{"formula": "wurtzite CdS", "sg": "P63mc", "case": "Hf on Cd's site, with the pure elements as reservoirs", "xc": "r2SCAN+rVV10 with HSE06 band edges", "remark": "not checked against measurements", "E_form (EF at midgap) [eV]": -2.02, "equilibrium charge state for a mid-gap Fermi level [e]": 2}
{"formula": "tetragonal ZrO2", "case": "P_O center, each chemical potential set to the energy per atom of the pure element", "xc": "HSE06", "remark": "an unsure finite-size correction; not checked against measurements", "E_form (EF at midgap) [eV]": 1.99, "equilibrium charge state for a mid-gap Fermi level [e]": 7, "formation energy (charge +7, Fermi level at VBM) [eV]": -18.09}
{"formula": "α-As2Se3", "case": "Si_i center, each chemical potential set to the energy per atom of the pure element", "xc": "r2SCAN+rVV10 with HSE06 band edges", "remark": "a lower state may be missing; not checked against measurements", "E_form (EF at midgap) [eV]": 0.74, "equilibrium charge state for a mid-gap Fermi level [e]": 0.00}
{"formula": "ordered Hf0.5Zr0.5O2", "sg": "P21", "case": "Al_Hf center, ordered alloy, chemical potentials referenced to the elemental phases", "xc": "rev-vdW-DF2 with HSE06 band edges", "remark": "not checked against measurements", "E_form (EF at midgap) [eV]": 3.13, "equilibrium charge state for a mid-gap Fermi level [e]": -1}
{"formula": "sinoite (Si2ON2)", "case": "As_i center, each chemical potential set to the energy per atom of the pure element", "xc": "r2SCAN with HSE06 band edges", "remark": "a lower state may be missing; not checked against measurements", "E_form (EF at midgap) [eV]": 5.49, "equilibrium charge state for a mid-gap Fermi level [e]": 1}
{"formula": "CuAu-ordered Ga0.5Al0.5As", "case": "Cd_Al center, ordered alloy, chemical potentials referenced to the elemental phases", "xc": "rev-vdW-DF2 with HSE06 band edges", "remark": "not checked against measurements", "E_form (EF at midgap) [eV]": 1.29, "equilibrium charge state for a mid-gap Fermi level [e]": -1}
{"formula": "cubic Y2O3", "case": "Pd_i center, each chemical potential set to the energy per atom of the pure element", "xc": "rev-vdW-DF2 with HSE06 band edges", "remark": "a lower state may be missing; not checked against measurements", "E_form (EF at midgap) [eV]": 3.56, "equilibrium charge state for a mid-gap Fermi level [e]": 0.00}
{"formula": "ceria (CeO2)", "sg": "Fm-3m", "case": "In on Ce's site, with the pure elements as reservoirs", "xc": "rev-vdW-DF2 with HSE06 band edges", "remark": "not checked against measurements", "E_form (EF at midgap) [eV]": 7.58, "equilibrium charge state for a mid-gap Fermi level [e]": -1}
{"formula": "alpha-Al2O3", "sg": "R-3c", "case": "K_Al center, each chemical potential set to the energy per atom of the pure element", "xc": "rev-vdW-DF2 with HSE06 band edges", "remark": "not converged with the cell's size; not checked against measurements", "E_form (EF at midgap) [eV]": 7.88, "equilibrium charge state for a mid-gap Fermi level [e]": -2}
{"formula": "tetragonal PbTiO3", "sg": "P4mm", "case": "As on O's site, on the 1b site with 1 Ti neighbours at a mean 1.76 Å, in the growth that favours it most, with chemical potentials relative to the elements of -0.01 eV for As and -2.51 eV for O", "xc": "r2SCAN with HSE06 band edges", "remark": "not checked against measurements", "E_form (EF at midgap) [eV]": 3.90}
{"formula": "WO3 (tungsten oxide)", "sg": "P21/c", "case": "Cl_i center, each chemical potential set to the energy per atom of the pure element", "xc": "r2SCAN with HSE06 band edges", "remark": "a lower state may be missing; not checked against measurements", "E_form (EF at midgap) [eV]": 1.82, "equilibrium charge state for a mid-gap Fermi level [e]": 1}
{"formula": "Y3Al5O12 garnet", "case": "Hf_Al center, Wyckoff site 16a, coordination number 6 with O ligands, mean distance 1.92 Å, each chemical potential equal to the energy per atom of the pure element", "xc": "rev-vdW-DF2 with HSE06 band edges", "remark": "not checked against measurements", "E_form (EF at midgap) [eV]": -1.12, "equilibrium charge state for a mid-gap Fermi level [e]": 1}
{"formula": "4H-SiC", "sg": "P63mc", "case": "P_C center, Wyckoff site 2a, coordination number 4 with Si ligands, mean distance 1.89 Å, each chemical potential equal to the energy per atom of the pure element", "xc": "rev-vdW-DF2 with HSE06 band edges", "remark": "not converged with the cell's size; not checked against measurements", "E_form (EF at midgap) [eV]": 1.90, "equilibrium charge state for a mid-gap Fermi level [e]": 1}
{"formula": "ordered Sc0.125Al0.875N", "sg": "Cm", "case": "B_Al center, ordered alloy, Wyckoff 4b, NN: 4 N, d_avg = 1.89 Å, Δμi = 0 vs. pure elements", "xc": "rev-vdW-DF2 with HSE06 band edges", "remark": "not checked against measurements", "E_form (EF at midgap) [eV]": 2.19, "equilibrium charge state for a mid-gap Fermi level [e]": 0.00}
{"formula": "α-SnO", "sg": "P4/nmm", "case": "H_i center, each chemical potential set to the energy per atom of the pure element", "xc": "r2SCAN+rVV10 with HSE06 band edges", "remark": "an unsure finite-size correction; not checked against measurements", "E_form (EF at midgap) [eV]": 1.00, "equilibrium charge state for a mid-gap Fermi level [e]": 1}
{"formula": "α-As2Te3", "sg": "C2/m", "case": "P on As's site, on the 4i site with 3 Te neighbours at a mean 2.67 Å, with the pure elements as reservoirs", "xc": "rev-vdW-DF2 with HSE06 band edges", "remark": "not checked against measurements", "E_form (EF at midgap) [eV]": 0.37, "equilibrium charge state for a mid-gap Fermi level [e]": 0.00}